DFT results

silicon (Fd-3m), La interstitial at the 90° Shockley partial dislocation, Burgers vector 1/6⟨112⟩, line along ⟨110⟩, glide plane (111), core structure: glide set, with the single-period reconstruction, one defect per 15.4 Å of line
functional: r²SCAN
nearest-neighbour distance of La in the bulk, charge state +1: 2.91 angstrom
Löwdin partial charge of La in the bulk for the +1 charge state: 0.60 e